Computed values

- Al2Ag2SeS3 (space group C2, No. 5): r²SCAN Debye temperature Θ_D from the average sound velocity 257.7 K